DFT results

crystal & symmetry & system & method & result & experiment \\
\hline
ZrSiC$_{2}$ & #160 & ε = +1.6% along [0001], all other strain components zero & rSCAN & computed bandgap energy 1.19 eV & - \\
trigonal Te & - & (0001) biaxial strain, ε = +3% & PBE+D3(BJ) & unit cell dimension a 4.425 Å; c-axis length 5.817 Å; density 6.443 g/cc; ⟨d$_{NN}$⟩ 2.923 Å; shortest Te–neighbor distance in the first coordination shell 2.923 Å; longest Te bond length in the first coordination shell 2.923 Å & unstrained Te (P3121): a = 4.45, c = 5.93 Å (298 K); unstrained Te (hexagonal-rhombohedral, metallic, P3121): density = 6.24 g/cm³ \\